First-principles data

* reaction Me-amd* → CH3NC(CH2)NCH3* + H* on Al/Cu-terminated θ-CuAl2(101), Me-amd: N,N'-dimethylacetamidinate: harmonic transition-state theory on RPBE//rev-vdW-DF2 log10(k_f/s⁻¹) at 200 °C -3.8, log10(k_f/s⁻¹) at 300 °C -1.0, log10(k_f/s⁻¹) at 400 °C 1.0, log10 of the reverse rate constant in s⁻¹ at 300 °C, per site at unit coverages 5.7
* MoI4 adsorbed on Si-terminated tetragonal MoSi2(112) precovered with 5.6 I per nm², 1.24 nm² cell: RPBE//rev-vdW-DF2 (remark: the same calculation in rev-vdW-DF2 missed its lab check on clean surfaces; the surface itself rearranges; an adsorbed state may be short-lived; the search may have missed a lower arrangement of the layer) adsorption energy (negative values indicate binding) 0.38 eV